PBEsol predicts that MgSiSb$_2$ (space group I$\bar{4}$2d) has a volume of 29.9 Å³/atom.
r²SCAN+D3(BJ)-ATM predicts that Rb$_2$NaAgTiSe$_4$ (space group C222) (at 8 GPa) (remark: without LO-TO splitting) has a top optical phonon of 383 cm-1.
r2SCAN gives Cs$_2$TeCl$_4$I$_2$ (space group I4/mmm) a static permittivity of 8.5.
LDA predicts that Zr$_3$Te$_2$S$_2$Se$_2$ (space group Cm) has a volume of 24.7 Å³/atom.
r2SCAN predicts that CdZnSnSe$_4$ (space group I$\bar{4}$) has a lattice constant a of 5.842 Å, a lattice constant c of 11.28 Å, a density of 5.285 g/cm³ and a mean distance to the nearest neighbour of 2.510 Å.
PET-OMAD-S (machine-learned potential) predicts that half-Heusler ScRhTe has a volume of 20.2 Å³/atom.
PBEsol predicts that NbNi (space group P21/m) has a phonon-limited resistivity at 300 K of 28.0 μΩ cm. In experiments on NbNi (amorphous), the resistivity is 195 μΩ cm (metallic glass).
MS0 predicts that γ′-trinickel aluminide (space group Pm$\bar{3}$m) (-0.8% biaxial strain in the (001) plane) has a net moment of 0.25 μB/atom. In experiments on unstrained Ni3Al (Pm-3m), the saturation moment per atom is 0.0563 μB (magnetization measurement).
DSH predicts that Sn$_3$Ge$_2$S$_{10}$ (space group P$\bar{3}$m1) (-2.4% biaxial strain in the (0001) plane, other dimensions held) has a calculated band gap of 1.71 eV.
AM05 predicts that CdHgS2 (space group Pmc21) has a calculated band gap of 0.34 eV.
r²SCAN+SOC predicts that V4Cu2CN (space group P-3m1) has a calculated band gap of 0.00 eV.
PBEsol gives HfZrCo$_2$Zn (space group Imm2) (+2.25% uniaxial strain along [010]) (remark: without LO-TO splitting) a top optical phonon of 262 cm-1.